CsPaSe3 (Pm-3m, No. 221) was studied in PBEsol, where its cell volume per atom equals 32.7 Å³ per atom. Within r2SCAN, GeTc2O6 (P4_2/mnm, No. 136) is found to have a cell volume per atom of 10.5 Å³ per atom. Within r2SCAN, Ir2P2SeS (P2_1, No. 4) is found to have a cell volume per atom of 15.9 Å³ per atom. Within r2SCAN, Gd2Os3Ir (P6_3/mmc, No. 194) is found to have a cell volume per atom of 18.1 Å³ per atom. Within r2SCAN+rVV10, KPdSbO5 (C2/m, No. 12) is found to have a cell volume per atom of 15.6 Å³ per atom. LuTaN2 (P6_3/mmc, No. 194) was studied in r2SCAN, where its cell volume per atom equals 11.6 Å³ per atom. Within r2SCAN, LuPaPt2 (Amm2) is found to have a cell volume per atom of 21.4 Å³ per atom. Within r2SCAN+U, MnPd2F6 (P2, No. 3) is found to have a cell volume per atom of 13.4 Å³ per atom.